Calculated properties

## monolayer 1T-HfSe2
HSE06+D3(BJ)//r2SCAN+rVV10 results
remark: a thin slab's edges, which may be those of its other face
valence band maximum relative to the vacuum level: -6.10 eV
conduction band minimum relative to the vacuum level: -4.78 eV

## monolayer h-BN under 3% of biaxial tension
r2SCAN+rVV10 results
remark: a thin slab's edges, which may be those of its other face
valence band maximum relative to the vacuum level: -6.15 eV
conduction band minimum relative to the vacuum level: -1.03 eV